| Crystal | Symmetry | System | Functional | Remark | Surface energy [J/m2] |
|---|---|---|---|---|---|
| Zn4PSeSCl | I-4 | (100) surface | DFT (r2SCAN) | perhaps lowered by a distortion | 0.65 |